DFT results

Ta6MoIr (#139) | r2SCAN | calculated band gap: 0.0 eV
Ag2SnCl4 (#141) | r2SCAN+rVV10 | volume: 24 Å³ per atom
HfAuGa (#216) | HSE06 | calculated least direct gap: 1.31 eV | calculated band gap with spin-orbit coupling: 0.71 eV | calculated least direct gap with spin-orbit coupling: 1.37 eV
Ba3Pt7Cu2 (R-3m) | r2SCAN | states at the Fermi level per eV per atom of its element (Ba 5d): 0.15 | states at the Fermi level per eV per atom of its element (Pt 5d): 0.41 | states at the Fermi level per eV per atom of its element (Cu 3d): 0.14